Calculated properties

a W contact to O-terminated diamond(110) was studied in r²SCAN, where its interface energy per unit area equals -0.44 J/m2.

Within r²SCAN+rVV10, the CaF2(111) [Fm-3m]/WSi2(110) [I4/mmm] interface (remark: this method missed its lab check) is found to have an out-of-plane static dielectric constant of the film of 6.92.

R-3m Sb(0001) on F-43m ZnS(110) was studied in r²SCAN+rVV10 with HSE06 band edges (remark: this method failed a lab check: a barrier's change between two metals on one substrate), where its n-type barrier height equals 1.47 eV and its p-type barrier height equals 1.93 eV.

Within r²SCAN+rVV10, Pnma GdAlO3(001) on F-43m GaSb(110) is found to have an ideal work of separation of 0.76 J/m2, a shortest interfacial contact distance of 1.88 angstrom and an interface dipole potential step ΔV of -0.21 eV.

Within HSE06, P-4m2 Ga2AsP(100) [zincblende (110)] on I-42d ZnGeAs2(110) (remark: not checked against measurements) is found to have a valence band offset ΔE_v (positive if lower in ZnGeAs2) of -0.27 eV and a conduction band offset ΔE_c (positive if lower in ZnGeAs2) of 0.45 eV.

Within r²SCAN, crystalline Ta3HfN4 on HfO2, with 7 interfacial O atoms per nm² (remark: a learned potential made the glass) is found to have a vacuum work function of the electrode cleaved from the insulator of 5.615 eV.

Within r²SCAN with hybrid band edges, amorphous Ti0.8Mg0.2O1.8 on GaN (remark: a learned potential made the glass; this method failed a lab check: barrier for electrons) is found to have an electron injection barrier of 0.724 eV.

Within r²SCAN, Mo2S3 on GaSb(110) is found to have an interface energy per unit area of 0.21 J/m2.

Within r²SCAN+rVV10, the LaYO3(100) [Pnma]/Fe(100) [Im-3m] interface (remark: an idealized interface; this method failed its lab check) is found to have a relaxed-ion interfacial 1/C of -0.2 m²/F and an added EOT (electronic + ionic response) of -0.1 angstrom.

When the interface of AlSb with InAs is measured, the conduction band offset is 1.35 eV (in size). When the interface of InAs with AlSb is measured, the valence band offset is 0.11 eV (AlSb's edge is the higher, 300 K). the junction between AlSb and InAs, strained to In0.25Ga0.75Sb (001) was studied in HSE06 with spin–orbit coupling, where its conduction band offset ΔE_c (positive if lower in AlSb) equals -1.442 eV, its valence band offset ΔE_v (positive if lower in InAs) equals 0.080 eV, its theoretical band gap E_g of AlSb equals 1.455 eV and its theoretical band gap E_g of InAs equals 0.094 eV.

Within r²SCAN+rVV10, the Bi(01-12) [R-3m]/LiRhO2(10-14) [R-3m] interface is found to have a shortest interfacial contact distance of 2.55 angstrom and an interface dipole potential step ΔV of -0.09 eV.

Within r²SCAN+rVV10, Ir(001)/Re-ended ReB2(0001) is found to have an ideal work of separation of 6.09 J/m2, an adhesion energy W_ad (capped at twice the metal's surface energy) of 6.09 J/m2, an equilibrium contact angle of 44 deg and a vertical distance across the interface of 2.10 angstrom.

Within r²SCAN, Nb3Ge on 4H-SiC(000-1) is found to have an interface energy per unit area of 1.55 J/m2.

P21/m Ir4Si5(100) on Cmcm BaPdS2(110) was studied in r²SCAN+rVV10, where its shortest interfacial contact distance equals 2.16 angstrom and its interface dipole potential step ΔV equals 1.55 eV.

the Al2O3(01-12) [R-3c]/SiO2(001) [P41212] interface was studied in r²SCAN+rVV10, where its shortest interfacial contact distance equals 1.68 angstrom and its interface dipole potential step ΔV equals -2.01 eV.

the junction between Y0.5Bi0.5Al0.75Sc0.25O3 and YSc0.25In0.75O3, strained to SrTiO3 (001) was studied in a dielectric-dependent hybrid with spin–orbit coupling (remark: this method failed a lab check: barrier for electrons), where its conduction band offset ΔE_c (positive if lower in Y0.5Bi0.5Al0.75Sc0.25O3) equals 0.709 eV.

Within r²SCAN, amorphous Si0.9Dy0.1O1.19N0.51 on 4H-SiC (remark: a learned potential made the glass) is found to have a volumetric mass density of the gate dielectric of 2.982 g/cm3 and an electronic dielectric constant of the gate insulator of 2.707.

Within r²SCAN+rVV10, Ta2Se in bilayer form (remark: this method failed a lab check: work of separation) is found to have a W_sep of 0.547 J/m2.

the YCo5(0001) [P6/mmm]/LaCu2(0001) [P6/mmm] interface was studied in r²SCAN+rVV10, where its ideal work of separation equals 3.52 J/m2, its shortest interfacial contact distance equals 2.33 angstrom and its V_CPD equals 0.08 eV.

Within r²SCAN with HSE06 band edges, a ZrSi contact to 3C-SiC(100) (remark: this method failed its lab check) is found to have an n-type barrier height of 0.33 eV and a p-type barrier height of 1.89 eV.

Within r²SCAN+rVV10, P63/mmc Sm(0001) on I4/mcm Ta2Si(101) is found to have an ideal work of separation of 3.23 J/m2, a shortest interfacial contact distance of 2.83 angstrom and a V_CPD of -0.67 eV.

Within r²SCAN, a HfRh3 contact to Ge(100) is found to have an interface energy per unit area of 0.26 J/m2.

the Be0.9Ga0.1O1.05/GaN interface was studied in dielectric-dependent PBE0 (remark: a learned potential made the glass), where its theoretical gate dielectric bandgap equals 7.446 eV.

Within r²SCAN+rVV10 with HSE06 band edges, Ru(0001)/Sr-ended SrHfO3(010) is found to have an n-type barrier height of 2.43 eV.